Calculated properties

single Co adatom on Cu(100) with Si in a quarter of its top layer by r2SCAN+rVV10 (remark: the added element's arrangement is assumed) -> nearest Cu neighbor distance in the transition-state geometry of the most favorable hop 2.31 Å, adatom height at the transition state of the easiest hop, relative to the clean surface's outermost atom 1.81 Å, q$_{Bader}$ at the saddle point of the easiest hop 0.21 e, adatom local spin magnetic moment, magnitude, by Hirshfeld analysis at the saddle of the minimum-barrier hop 2.18 Bohr magnetons